First-principles data

| Formula | Symmetry | Method | dNN(Sb–F) [angstrom] | dNN(Ca–F) [angstrom] |
|---|---|---|---|---|
| CaSbF5 | C2/c, no. 15 | r²SCAN | 1.98 | 2.17 |